GGA-PBEsol predicts that diffusion of the pair of substitutional C and a vacancy on Si sites along the Σ11 (113)[1-10] symmetric tilt grain boundary in fluorite NiSi2 (remark: not checked against measurements; the defect's lowest form includes an antisite, and might come apart) has an E_seg relative to the same defect in bulk NiSi2 (negative = bound) of -1.58 eV.
r²SCAN predicts that diffusion of the interstitial N along the coincidence interface of Si-terminated NiSi2(111) with N-terminated TiN(111) (matched at 7:12 surface cells, rotated by 10.9°, TiN strained by -2.8% and -2.8%) (remark: this method missed its lab check; an idealized interface) has an E_seg relative to the same defect in bulk NiSi2 (negative = bound) of -1.91 eV.
RPBE predicts that diffusion of the interstitial C along the coincidence interface of Si-terminated NiSi2(111) with Ta-terminated WC-type TaN(0001) (7:12 supercell match, relative rotation 10.9°, with the strain (-1% and -1%) applied to TaN) (remark: the same calculation in r2SCAN missed its lab check; an idealized interface) has an E_seg relative to the same defect in bulk NiSi2 (negative = bound) of -2.54 eV.